LiAuF6 [R-3], biaxially strained by -0.8% in the (0001) plane
functional: SevenNet-0 (machine-learned potential)
E(ε) − E(0): 0.138 meV per atom
average of the two in-plane principal stresses (tension taken as positive): -0.212 GPa

SnSiO4 [P2_1], ε_biax = -1.5% in the (010) plane, all other strains zero
functional: GGA-PBEsol
E(ε) − E(0): 1.658 meV per atom
average of the two in-plane principal stresses (tension taken as positive): -0.817 GPa

LiSr4Mg [I422], +1.5% biaxial strain in the (100) plane
functional: MACE-MPA-0 (machine-learned potential)
E(ε) − E(0): 1.378 meV per atom
average of the two in-plane principal stresses (tension taken as positive): 0.335 GPa

Ba2LaNbO6 [C2/m], biaxially strained by -1% in the (100) plane
functional: PET-MAD-S 1.6 (machine-learned potential)
E(ε) − E(0): 2.797 meV per atom
average of the two in-plane principal stresses (tension taken as positive): -2.762 GPa